DFT results

- HfMn3Pd12 (space group P4/mmm, tetragonal): DFT-r2SCAN calculated band gap E_g 0.00 eV
- ScAlCO (space group P63mc, hexagonal): DFT-HSE06 calculated band gap E_g 2.17 eV